Simulation summary

Crystal  Symmetry  Case  Theory  Remark  Result  experiment
Hf2CS  No. 160  -  GGA-PBEsol  -  mean atomic volume 14.5 Å³/atom  -
MgMoN2  P63/mmc  at 12 GPa  LDA  -  calculated minimum vertical band gap 1.657 eV  -
WZnN2  No. 186  -  LDA (VWN)  -  near-Fermi-level density of states (DOS, window half-width ≈ 0.2 eV) 0.038 states/eV per atom  -
Ba4C3F  Pm-3m  -  HISS  -  near-Fermi-level density of states (DOS, window half-width ≈ 0.2 eV) 1.121 states/eV per atom  -
NbYMg2O6  No. 146  -  SevenNet-0 (machine-learned potential)  -  mean atomic volume 12.1 Å³/atom  -
Cu2CaSiSe4  I-42m  -  r²SCAN  -  E_f -0.80 eV per atom  -
AlGa4N4P  No. 160  -  HSE12s  -  near-Fermi-level density of states (DOS, window half-width ≈ 0.2 eV) 0.052 states/eV per atom  -
GaNaAs  No. 12  under biaxial strain of -3% in the (001) plane, other dimensions fixed  B3LYP  -  calculated energy band gap 1.30 eV  -
RhIr2Al3  P4/mmm  -  PET-OMat-S (machine-learned potential)  -  compression modulus 214 GPa  -
Zn4CsP2As  No. 123  -  MACE-MPA-0+D3(BJ) (machine-learned potential)  without LO-TO splitting  highest phonon wavenumber at q = 0 (without LO–TO splitting) 293 cm⁻¹  -
SrLiNaSiO4  No. 82  under biaxial strain of -3% in the (001) plane, other dimensions fixed  GW (G0W0@PBE)  -  calculated minimum vertical band gap 7.851 eV  -
ferroelectric TaLiO3  -  under uniaxial strain of +3% in the [0001] direction  MS1  -  E(ε) − E(0) 7.028 meV/atom; longitudinal stress in uniaxial tension (+) or compression (−) 6.506 GPa  -
AlNi2AgO4  No. 121  ε_biax = -1.2% in the (110) plane  SevenNet-l3i5 (machine-learned potential)  -  E(ε) − E(0) 1.014 meV/atom; avg. in-plane stress (+ = tension) -1.045 GPa  -
BaMgPtGe2  I-4m2  -  r²SCAN  -  electron-phonon resistivity at 300 K 35.1 μΩ-cm  -
ordered Mg0.2Hg0.2Zn0.6S  No. 160  lattice parameters set to CdHgZn3S5 values  GGA-PBEsol  -  lowest optical phonon frequency at Γ (imaginary shown as negative) 28.63 cm⁻¹  -
TiNbTaN3  No. 38  -  PET-OMAD-S (machine-learned potential)  -  lowest optical phonon frequency at Γ (imaginary shown as negative) 149.2 cm⁻¹  -
ordered ZrIn0.5Al0.5  No. 123  ε_biax = +0.5% in the (100) plane  LDA  without LO-TO splitting  highest phonon wavenumber at q = 0 (without LO–TO splitting) 311 cm⁻¹  -
ZrSnSe2Te2  P2/m  -  rVV10  without LO-TO splitting  highest phonon wavenumber at q = 0 (without LO–TO splitting) 210 cm⁻¹  -
CoRuVSi3  No. 160  ε_biax = -2% in the (0001) plane  HISS  -  near-Fermi-level density of states (DOS, window half-width ≈ 0.2 eV) 0.318 states/eV per atom; E(ε) − E(0) 12.33 meV/atom; avg. in-plane stress (+ = tension) -7.373 GPa  -
Mg2CdZn2O5  R-3m  +1.5% uniaxial strain along [1-100], other dimensions held  r²SCAN  -  ⟨dNN⟩ 2.150 angstrom; min. O–1NN distance 2.115 angstrom; longest O bond length in the first coordination shell 2.340 angstrom  -
Mo6Ta2Zr  No. 162  -  HSE06  -  mean atomic volume 16.5 Å³/atom  -
SiGe  Amm2  +1.5% shear strain between [100] and [001]  HSE06  -  calculated energy band gap 0.92 eV  Si0.5Ge0.5 (alloy, amorphous): optical gap = 1.43 eV (film, hydrogenated a-Si,Ge:H, about 50 at.% Ge, magnetron sputtered, Tauc plot)
Mo2Si3C5  No. 160  under uniaxial strain of -1.5% in the [0001] direction  SevenNet-l3i5 (machine-learned potential)  -  lowest optical phonon frequency at Γ (imaginary shown as negative) 59.03 cm⁻¹  -
MoNbSSe3  No. 156  -  r²SCAN  -  near-Fermi-level density of states (DOS, window half-width ≈ 0.2 eV) 0.443 states/eV per atom  -